r2SCAN on r2SCAN+rVV10 geometries run on clean Mo(110), surface Mo atom (bonded to 10 Mo, and to 2 C and N of the adsorbate; level with the adsorbate-free surface's top heavy atom) beside the adsorbed product of the step aniline → NHPh* + H* (aniline dissociates at a bond to H), at a coverage of 0.89/nm² (remark: the product may have lower forms) finished: ground-state QTAIM charge of Mo = 0.33 e, Bader charge of Mo with the core hole (hole charge included) = -0.12 e